{"compound": "Pb2SiC3", "space_group": "P3m1", "method": "hybrid DFT (HSE06)", "maximum zone-centre phonon frequency ω_max of the modelled cell [cm⁻¹]": 921.9}
{"compound": "ZnCd2HgS3Se", "space_group": "Pm", "method": "hybrid DFT (HSE06)", "maximum zone-centre phonon frequency ω_max of the modelled cell [cm⁻¹]": 295.9, "energy of mixing ΔE_mix (reference states: Cd3HgS3Se and Zn3HgS3Se, both in space group Amm2) [meV per atom]": 15.11}
{"compound": "LiFeO2 (lithium iron dioxide)", "space_group": "P2/c", "method": "PET-OMat-S (machine-learned potential)", "maximum zone-centre phonon frequency ω_max of the modelled cell [cm⁻¹]": 595.8}
{"compound": "MoW3O12", "space_group": "Pm", "method": "DFT (r2SCAN)", "maximum zone-centre phonon frequency ω_max of the modelled cell [cm⁻¹]": 1051}